{"formula": "the aqueous cleavage of the Si-N bond of SiF3-NHSiH3 (a cluster model of silicon nitride) by H2F3⁻", "case": "3 further explicit waters, etchant at 1 mol/L, associative path", "xc": "ωB97M-V/SMD//B3LYP-D4", "remark": "this method missed its lab check; the change with temperature is unreliable; ωB97M-V's Si-N barriers are far below those from measured etch rates", "ΔG‡ at 80 °C (maximum rise in G from the reactants or any prior minimum) [kJ/mol]": 38.0, "log10(k_Eyring/s⁻¹) per bond at 80 °C with 1 mol/L etchant": 7.2}
{"formula": "Mg2Ni3Si Laves phase", "case": "orientation-averaged, single crystal, diffuse surface scattering (p = 0)", "xc": "PBEsol + a Boltzmann size-effect model", "remark": "not checked against measurements; its bulk resistivity comes from a calculation that missed its lab check", "electrical resistivity as a 5 nm thin film at 295 K [μΩ-cm]": 43.6, "electrical resistivity as a 10 nm thin film at 295 K [μΩ-cm]": 31.5, "electrical resistivity as a 20 nm thin film at 295 K [μΩ-cm]": 24.9, "electrical resistivity as a 50 nm thin film at 295 K [μΩ-cm]": 20.8}
{"formula": "reaction in which HCl cleaves the Hf–N bond of Hf(OH)3-NHHf(OH)3, a model fragment of an oxidised hafnium nitride surface, in an aqueous medium", "case": "explicit solvation by 3 extra waters, 1 molar etchant in preassociated form, bond from metal to entering group formed first", "xc": "ωB97M-V/SMD//B3LYP-D4", "remark": "this method missed its lab check; includes the metal's uptake of water; the metal may hold too few waters; forms with a further bridge, which can be much lower, were left out", "G(reactant complex) − G(separated reactants) at 25 °C [kJ/mol]": -192.4, "first transition-state free energy referenced to the reactants at infinite separation (hafnium–chlorine bond formation, 25 °C) [kJ/mol]": -170.4, "Gibbs free energy of the intermediate (bond intact, new non-water ligand on the metal) relative to the separated reactants at 25 °C [kJ/mol]": -219.4, "relative free energy of TS2 at 25 °C (Hf-N cleavage, separated reactants taken as zero) [kJ/mol]": -156.8, "ΔG_PC relative to isolated reactants (T = 25 °C) [kJ/mol]": -242.9}
{"formula": "B1 MgO", "case": "film orientation: (111), biaxial strain: +2%, SG: R-3m, axes: pseudocubic, a ≤ b ≤ c", "xc": "DFT-LDA", "remark": "the same calculation in r2SCAN+rVV10 missed its lab check; r2SCAN+rVV10 missed a lab check of how strain shifts anatase's soft mode", "soft-mode frequency (E ∥ a) [cm^-1]": 381, "frequency of the b-polarised soft phonon [cm^-1]": 381, "frequency of the soft mode polarized along c [cm^-1]": 381, "relative weight of the soft mode in the phonon part of the permittivity (E ∥ a)": 0.33, "relative weight of the soft mode in the phonon part of the permittivity (E ∥ b)": 0.33, "fraction of the c-axis ionic permittivity due to the soft mode": 0.33}